formula  symmetry  theory  volume [Å³ per atom]
CrFe14Si  Cmmm  r2SCAN  11.7
Pd8GaGe2  Immm  r2SCAN  15.0
ThAl4C4  I4/m  r2SCAN  12.5
CaIrF6  R-3  r2SCAN  14.9
Sr6Nb2O11  P1  r2SCAN+rVV10  15.2
InAlSb2  I-42d  HSE06  32.0
Cu2MgSiTe3Se  Cm  r2SCAN+rVV10  25.9
BaCa3Ti4O12  P4/mmm  r2SCANh  11.7